Computed values

| compound | space group | system | method | remark | highest phonon wavenumber at q = 0 (without LO–TO splitting) [cm^-1] |
|---|---|---|---|---|---|
| L12 TiPd₃ | Pm3̄m, No. 221 | under uniaxial strain of +3% in the [111] direction, other dimensions fixed | CHGNet 0.3.0 (machine-learned potential) | without LO-TO splitting | 158 |
| BaPtSnGe₂ | I4mm, No. 107 | - | MACE-MPA-0 (machine-learned potential) | without LO-TO splitting | 170 |
| SrMg₅P₄ | P3̄m1, No. 164 | - | PET-OMat-S+D3(BJ) (machine-learned potential) | without LO-TO splitting | 361 |
| InAl3P2As2 | Cmm2 | - | PBEsol | without LO-TO splitting | 406 |
| L10 VPt | - | -1% axial strain in the [001] direction | PBEsol | without LO-TO splitting | 238 |
| LaAgMgCd₄ | P4/mmm, No. 123 | - | r2SCAN | without LO-TO splitting | 191 |
| Lu₄Au₃Li | P4/mmm, No. 123 | - | HSE12s | without LO-TO splitting | 337 |
| ordered Ta₀.₅Nb₀.₅N | Pmma, No. 51 | - | PET-OMat-S (machine-learned potential) | without LO-TO splitting | 647 |
| LiLa2CuO2S2 | P-4m2 | -0.8% biaxial strain in the (100) plane | r2SCAN+D4 | without LO-TO splitting | 493 |
| HgMn₃S₂Te₂ | R3m, No. 160 | - | PET-OMat-S (machine-learned potential) | not the ground state; without LO-TO splitting | 297 |
| PtAg₃ | Pm3̄m, No. 221 | -1% axial strain in the [001] direction | HISS | without LO-TO splitting | 176 |
| B₃PAsSb | Cm, No. 8 | - | r2SCAN | without LO-TO splitting | 763 |